## trigonal SnAs₂O₆F₂ [P-3m1, #164]
rVV10 results
remark: doubtful
mh* (harmonic average over directions): 1.925 m_e

## monoclinic ordered Ga₂Te₂.₅Se₀.₅ [Cm, #8]
PET-OMAD-S+D3(BJ) (machine-learned potential) results
remark: doubtful: the cell and its end members may not have kept one structure
Ga₂Se₃–Ga₂Te₃ mixing energy (C2/m endmembers as reference): 15.75 meV/atom

## orthorhombic tellurium(IV) oxide (TeO₂) [P2₁2₁2₁, #19]
revTPSS results
theoretical band-gap energy: 3.15 eV
measured: TeO2 (α, P41212): optical gap = 3.75 eV

## cubic Sr₂AgAs [Fm-3m, #225]
GGA-PBEsol results
mean atomic volume: 26.9 Å^3/atom

## cubic Sr₃AsBr₃ [Pm-3m, #221], fixed Sr₃SbBr₃ cell
GGA-PBEsol results
frequency of the lowest Γ-point optical mode (negative values denote imaginary frequencies): 36.56 1/cm

## tetragonal tetrapalladium sulfide (Pd₄S) [P-42₁c, #114], +3.6% uniaxial deformation along [100], cell otherwise fixed
GGA-PBEsol results
frequency of the lowest Γ-point optical mode (negative values denote imaginary frequencies): 55.84 1/cm

## rhombohedral Ba₂LaRuO₆ [R-3, #148], (0001) biaxial strain, ε = -1.5%
HSE06 results
remark: not the ground state; without LO-TO splitting
maximum zone-center phonon frequency (no LO-TO splitting): 776 1/cm

## rhombohedral InNbO₃ [R3m, #160]
GGA-PBEsol results
frequency of the lowest Γ-point optical mode (negative values denote imaginary frequencies): 90.12 1/cm

## orthorhombic TaMo₅ [Cmmm, #65]
GGA-PBEsol results
electron-phonon resistivity at 300 K: 5.9 μΩ·cm

## tetragonal NbPd₄ [I4/m, #87]
HSE06 results
elastic constant C33: 263.7 GPa
elastic constant C44: 104.4 GPa
Poisson's ratio from the Hill-averaged bulk and shear moduli: 0.346
polycrystalline longitudinal sound velocity: 5.092 km s⁻¹
polycrystalline transverse sound velocity: 2.470 km s⁻¹
θD from elastic constants: 334.0 K

## Hf2RhAu3 [P4mm], +1% uniaxial strain along [110]
SevenNet-0 (machine-learned potential) results
mean atomic volume: 18.2 Å^3/atom

## cubic ZrAgZn₂ [Fm-3m, #225]
HSE06 results
bulk modulus K: 105 GPa

## tetragonal Sc₅Co₄Ni [P4/mmm, #123], +2.4% uniaxial deformation along [100], cell otherwise fixed
HISS results
magnetization M: 0.18 μB per atom

## rhombohedral KNaPb₂Br₆ [R3, #146]
r²SCAN results
remark: without LO-TO splitting
maximum zone-center phonon frequency (no LO-TO splitting): 145 1/cm

## orthorhombic La₃TaO₇ [C222₁, #20]
r²SCAN results
frequency of the lowest Γ-point optical mode (negative values denote imaginary frequencies): 19.76 1/cm
orientationally averaged electronic relative permittivity εr,∞: 4.418
directionally averaged long-wavelength refractive index: 2.102

## trigonal La₃SbBi₂ [P-3m1, #164]
MACE-MPA-0 (machine-learned potential) results
bulk modulus K: 48 GPa

## orthorhombic Ti₆Mn₃TlIn₂ [Cmmm, #65]
r²SCAN results
crystal density: 7.649 g/cm^3
average nearest-neighbor distance: 2.667 angstrom
unit-cell parameter a: 4.347 angstrom
unit-cell parameter b: 13.04 angstrom
lattice constant c: 6.788 angstrom
mean separation ⟨d⟩ between indium and its 12 closest neighbors: 2.997 angstrom

## trigonal LiSnSb [P3m1, #156]
rev-vdW-DF2 results
N(E) within ~0.2 eV of EF: 0.183 states/eV per atom
average band velocity magnitude at EF: 5.799 10⁵ m/s

## tetragonal BaCaGa [P4/nmm, #129]
PET-OMAD-S (machine-learned potential) results
mean atomic volume: 34.1 Å^3/atom

## cubic Be₃ZnTe₄ [P-43m, #215]
HSE06 results
mean atomic volume: 23.9 Å^3/atom

## GeSnS3Se [Pm]
HISS results
theoretical band-gap energy: 1.36 eV

## rhombohedral LaScIn₂O₆ [R-3, #148]
SevenNet-l3i5 (machine-learned potential) results
bulk modulus K: 114 GPa

## cubic Sr₈RuPt₃ [Pm-3m, #221]
TM results
formation enthalpy: -0.16 eV per atom

## trigonal ordered In₀.₅Ga₀.₅Se [P3m1, #156]
BEEF-vdW results
mean atomic volume: 30.2 Å^3/atom

## tetragonal Ca₃AgGa₂ [P4/mmm, #123]
MACE-MPA-0 (machine-learned potential) results
remark: without LO-TO splitting
maximum zone-center phonon frequency (no LO-TO splitting): 166 1/cm

## orthorhombic Ti₂ZnGe₃ [Amm2, #38]
GGA-PBEsol results
mean atomic volume: 15.3 Å^3/atom

## orthorhombic Na₄Ag₂BrCl₅ [Cmmm, #65]
r²SCAN results
mean separation ⟨d⟩ between bromine and its 6 closest neighbors: 2.844 angstrom

## MgCdZnS3 [P1]
GGA-PBEsol results
static dielectric constant: 8.4

## orthorhombic Li₂SnGeTe₄ [Fmm2, #42]
optB88-vdW results
N(E) within ~0.2 eV of EF: 0.092 states/eV per atom

## Zn2ScPd3 [P4/mmm], on the lattice of Mg2ScPd3
GGA-PBEsol results
theoretical band-gap energy: 0.00 eV

## SrAg2SiSSe3 [P1]
r²SCAN results
mean atomic volume: 24.4 Å^3/atom

## orthorhombic zinc metatitanate (ZnTiO₃) [Cmc2₁, #36], uniaxially strained by -1.5% along [010]
GGA-PBEsol results
static dielectric constant: 90.9
measured: unstrained ZnTiO3 (R-3): static permittivity = 21 (ceramic, microwave frequency)